DFT results

Within HISS, V_Ga near the interface of Al2O3 with the As-terminated (001) face of In0.5Ga0.5As (IF 1, upper As-terminated (001) In0.5Ga0.5As face against Al2O3, depth 5.4 Å in In0.5Ga0.5As, NN: 4 As) (remark: one site in one model; the defect moves or rebonds away from this site; the same calculation in HSE06 missed its lab check) is found to have a transition level above valence band of In0.5Ga0.5As (+3/+1) of 0.06 eV and a transition level above valence band of In0.5Ga0.5As (+1/-3) of 0.76 eV.